Relaxed structures from a DFT study of C on Ge's site next to Ga on Ge's site in Ge (Fd-3m); at the measured lattice

They can include metastable forms, forms that only their symmetry keeps from distorting, and reference structures, such as a clean host or a free molecule. Many lattices were held, and may come from another functional. Learned potentials proposed many of the starting structures, and made any amorphous part.

A supercell with the defect (1 C, 1 Ga and 214 Ge atoms, charge -1), relaxed in r2SCAN:
216
Lattice="-16.9712 0.0001 0 -0.0001 16.9732 0 0 0 -16.9735" pbc="T T T"
Ge -16.321 0.683 -16.321
Ge -10.605 0.705 -16.271
Ge -4.943 0.737 -16.277
Ge -13.446 3.526 -16.274
Ge -7.777 3.537 -16.265
Ge -2.146 3.48 -16.321
Ge -16.274 6.355 -16.274
Ge -10.608 6.365 -16.269
Ge -4.949 6.359 -16.269
Ge -13.436 9.193 -16.269
Ge -7.771 9.202 -16.273
Ge -2.124 9.196 -16.272
Ge -16.264 12.025 -16.265
Ge -10.599 12.031 -16.273
Ge -4.937 12.082 -16.323
Ge -13.442 14.853 -16.269
Ge -7.72 14.865 -16.323
Ge -2.092 14.859 -16.277
Ge -12.023 2.119 -14.856
Ge -6.366 2.117 -14.851
Ge -0.712 2.117 -14.875
Ge -14.853 4.948 -14.856
Ge -3.528 4.923 -14.881
Ge -9.192 4.951 -14.854
Ge -12.021 7.78 -14.854
Ge -6.357 7.783 -14.858
Ge -0.711 7.778 -14.856
Ge -14.85 10.61 -14.854
Ge -9.188 10.613 -14.857
Ge -3.535 10.643 -14.886
Ge -12.018 13.444 -14.858
Ge -6.353 13.448 -14.867
Ge -0.712 13.435 -14.851
Ge -14.877 16.274 -14.881
Ge -9.158 16.267 -14.885
Ge -3.533 16.269 -14.877
Ge -2.125 0.704 -13.45
Ge -4.944 9.208 -13.453
Ge -10.593 14.857 -13.453
Ge -13.448 0.701 -13.449
Ge -7.778 0.707 -13.437
Ge -16.274 3.526 -13.447
Ge -10.608 3.532 -13.436
Ge -4.949 3.532 -13.442
Ge -13.439 6.362 -13.439
Ge -7.775 6.365 -13.437
Ge -2.128 6.352 -13.449
Ge -16.268 9.193 -13.436
Ge -10.606 9.195 -13.439
Ge -13.436 12.027 -13.437
Ge -7.77 12.031 -13.448
Ge -2.121 12.023 -13.437
Ge -16.268 14.853 -13.442
Ge -4.941 14.861 -13.448
Ge -14.853 2.118 -12.027
Ge -9.19 2.117 -12.019
Ge -3.533 2.117 -12.028
Ge -12.022 4.949 -12.024
Ge -6.357 4.947 -12.022
Ge -0.71 4.947 -12.027
Ge -14.852 7.779 -12.024
Ge -9.19 7.779 -12.025
Ge -3.534 7.782 -12.023
Ge -12.021 10.611 -12.025
Ge -6.358 10.613 -12.029
Ge -0.711 10.611 -12.02
Ge -14.853 13.444 -12.022
Ge -9.187 13.443 -12.029
Ge -3.534 13.444 -12.027
Ge -12.019 16.268 -12.023
Ge -6.357 16.267 -12.027
Ge -0.711 16.269 -12.028
Ge -16.27 0.705 -10.605
Ge -10.595 0.702 -10.595
Ge -4.945 0.703 -10.604
Ge -13.436 3.531 -10.608
Ge -7.772 3.529 -10.6
Ge -2.124 3.53 -10.605
Ge -4.945 6.35 -10.594
Ge -16.269 6.364 -10.608
Ge -10.607 6.362 -10.606
Ge -13.439 9.194 -10.606
Ge -7.775 9.193 -10.61
Ge -2.126 9.206 -10.595
Ge -16.271 12.03 -10.6
Ge -10.608 12.026 -10.61
Ge -4.947 12.027 -10.608
Ge -13.451 14.856 -10.594
Ge -7.774 14.854 -10.608
Ge -2.125 14.856 -10.604
Ge -12.016 2.117 -9.192
Ge -6.355 2.115 -9.182
Ge -0.708 2.121 -9.191
Ge -14.851 4.949 -9.193
Ge -9.189 4.947 -9.191
Ge -3.537 4.92 -9.164
Ge -12.022 7.779 -9.192
Ge -6.359 7.776 -9.191
Ge -0.712 7.784 -9.192
Ge -14.853 10.612 -9.191
Ge -9.192 10.609 -9.196
Ge -3.534 10.635 -9.169
Ge -12.024 13.443 -9.191
Ge -6.364 13.437 -9.198
Ge -0.713 13.447 -9.182
Ge -14.88 16.265 -9.163
Ge -9.166 16.268 -9.169
Ge -3.534 16.267 -9.181
Ge -13.436 0.706 -7.778
Ge -2.119 0.71 -7.765
Ge -16.265 3.535 -7.775
Ge -10.6 3.529 -7.771
Ge -13.437 6.363 -7.774
Ge -7.772 6.355 -7.771
Ge -2.123 6.364 -7.778
Ge -16.272 9.201 -7.771
Ge -10.609 9.192 -7.775
Ge -4.948 9.194 -7.775
Ge -13.446 12.029 -7.771
Ge -7.78 12.021 -7.781
Ge -4.958 14.844 -7.774
Ge -10.607 14.853 -7.775
Ge -7.733 0.699 -7.734
Ge -4.941 3.479 -7.721
Ge -2.13 12.068 -7.734
Ge -16.321 14.86 -7.721
Ge -14.848 2.115 -6.368
Ge -9.178 2.116 -6.357
Ge -12.02 4.946 -6.359
Ge -6.355 4.938 -6.356
Ge -0.714 4.952 -6.367
Ge -14.855 7.781 -6.359
Ge -9.189 7.776 -6.361
Ge -3.536 7.778 -6.361
Ge -12.025 10.612 -6.361
Ge -6.365 10.608 -6.367
Ge -0.713 10.623 -6.357
Ge -14.862 13.447 -6.356
Ge -9.194 13.436 -6.367
Ge -12.023 16.266 -6.36
Ge -3.522 2.049 -6.278
Ge -3.542 13.504 -6.3
Ge -6.298 16.259 -6.3
Ge -0.78 16.28 -6.278
Ge -4.958 12.027 -4.957
Ge -7.775 14.844 -4.957
Ge -16.277 0.733 -4.942
Ge -10.604 0.703 -4.945
Ge -13.444 3.53 -4.947
Ge -7.72 3.478 -4.939
Ge -2.096 3.523 -4.942
Ge -10.594 6.348 -4.944
Ge -16.27 6.357 -4.947
Ge -4.942 6.354 -4.941
Ge -13.452 9.207 -4.945
Ge -7.775 9.194 -4.949
Ge -2.126 9.197 -4.945
Ge -10.607 12.026 -4.948
Ge -16.322 12.081 -4.939
Ge -13.447 14.86 -4.941
Ge -4.755 0.485 -4.755
Ge -2.344 15.047 -4.755
C -3.569 16.234 -3.578
Ge -6.274 2.047 -3.521
Ge -0.8 2.029 -3.511
Ge -12.025 2.117 -3.535
Ge -14.878 4.923 -3.529
Ge -9.16 4.918 -3.539
Ge -3.535 4.927 -3.535
Ge -12.02 7.781 -3.536
Ge -6.358 7.778 -3.537
Ge -0.713 7.776 -3.535
Ge -14.882 10.641 -3.539
Ge -9.166 10.636 -3.537
Ge -3.535 10.622 -3.537
Ge -12.023 13.443 -3.537
Ge -6.297 13.505 -3.544
Ge -0.782 13.527 -3.521
Ge -14.873 16.268 -3.535
Ge -9.179 16.267 -3.537
Ga -2.364 0.464 -2.358
Ge -4.752 15.05 -2.346
Ge -13.45 0.703 -2.124
Ge -7.768 0.71 -2.118
Ge -16.32 3.481 -2.142
Ge -10.606 3.53 -2.123
Ge -4.947 3.527 -2.093
Ge -13.449 6.352 -2.127
Ge -7.78 6.365 -2.122
Ge -2.126 6.35 -2.124
Ge -16.27 9.195 -2.123
Ge -10.595 9.206 -2.126
Ge -4.946 9.197 -2.125
Ge -13.435 12.021 -2.122
Ge -2.119 12.034 -2.119
Ge -7.734 12.068 -2.131
Ge -16.274 14.855 -2.093
Ge -10.604 14.855 -2.124
Ge -3.514 2.03 -0.806
Ge -3.517 13.529 -0.785
Ge -6.273 16.285 -0.785
Ge -0.799 16.288 -0.806
Ge -14.87 2.116 -0.712
Ge -9.188 2.122 -0.709
Ge -12.024 4.948 -0.712
Ge -0.713 4.93 -0.712
Ge -6.368 4.956 -0.713
Ge -14.853 7.777 -0.712
Ge -9.191 7.786 -0.712
Ge -3.533 7.777 -0.714
Ge -12.015 10.611 -0.712
Ge -6.354 10.624 -0.715
Ge -0.707 10.613 -0.709
Ge -14.845 13.433 -0.714
Ge -9.177 13.447 -0.715
Ge -12.024 16.269 -0.714
